Simulation summary

LAK on r²SCAN geometries predicts that beta-Ga2O3 (C2/m) containing 1.6×10²¹ tungsten atoms per cubic centimeter in place of 4.17% of its gallium atoms (periodic array of neutral dopants, site beside 6 O, at the undoped r2SCAN lattice, site symmetry m, no spin-orbit coupling) (remark: not checked against measurements; dopant states pin the Fermi level, so the carrier count is an estimate) has a mean energy of the minority-spin W d level in the conduction band (above the valence band edge) of 6.55 eV, a bottom of the minority-spin W d level in the conduction band (above the valence band edge) of 6.16 eV, a top of the minority-spin W d level in the conduction band (above the valence band edge) of 7.01 eV, an occupancy of the minority-spin W d level in the conduction band of 0.0 % and a share on W of the minority-spin W d level in the conduction band of 53 %.